Simulation summary

NbS2 in P-3m1, two-dimensional (2D) nanosheet, 4 ML by PBE+D3(BJ) => average nearest-neighbour interatomic distance 2.468 Å, distance between the outermost atomic planes 20.34 Å, mean interlayer distance 5.741 Å